r²SCAN run on MnTeMoO6 (space group P2_12_12), nanosheet, 1 layer thick (remark: not the ground state) finished: maximum spin magnetic moment on a single atom = 4.336 μ_B
HSE06 run on UB12 (space group Fm-3m), (001) surface, 11.1 Å film finished: vacuum work function = 4.97 eV; vs experimental value: UB12 (Fm-3m): work function = 2.89 eV (thermionic emission)
PBEsol run on Mg2RuIn (space group P63/mmc), (0001) surface, 16.7 Å film finished: γ_surf = 1.01 J/m2
MS-B86bl run on Ca2Pd9Sb4 (space group P-3m1), neutral Pd interstitial, 45-atom cell finished: density of electronic states g(E) within roughly 0.4 eV on either side of the Fermi level = 0.476 states/eV per atom
HSE06 run on Cs2MgBrCl3 (space group Immm) finished: bulk modulus B = 17 GPa
r²SCAN+rVV10+SOC run on Y4Se3O2 (space group C2/m), P substituting for Se (6-fold site), 1 in 9 finished: density of electronic states g(E) within roughly 0.4 eV on either side of the Fermi level = 0.265 states/eV per atom
r²SCAN+rVV10 run on Cu2Ti4O (space group Fd-3m), Fe on the Ti site (Fe_Ti) (6-fold site), 1 in every 16 substituted (remark: doubtful: the cells may be in different spin or electronic states, so their differences needn't come from the stated change) finished: density of electronic states g(E) within roughly 0.4 eV on either side of the Fermi level = 0.656 states/eV per atom, spin polarization near the Fermi level = -1.78 %, net spin magnetic moment per cell = 2.975 μ_B
r²SCAN run on Al2Ga2P3As (space group Pm), neutral P monovacancy (V_P) (site 3 of 3), pure-element reservoirs, 32-atom supercell finished: ΔE_f = 4.29 eV
HSE06+BSE run on wurtzite AlN (space group P63mc) finished: optical reflectivity at a wavelength of 589 nm = 12.94 %, n at 589 nm = 2.123; vs experimental value: refractive index = 2.15 (at 413.3 nm)
HSE06 run on Ru2LaSi2N (space group I4/mmm) finished: calculated energy band gap = 0.00 eV
HSE06 run on Mn5Nb4Zr(101) surface (space group P4/mmm), 9.0 Å thick film finished: calculated energy band gap = 0.00 eV
LDA run on In7GaP6Sb2 (space group Cm), Al substituting for In (site 4 of 5), 1 in 14 (remark: doubtful: it includes the strain energy of another functional's geometry) finished: ΔE_sub = -0.56 eV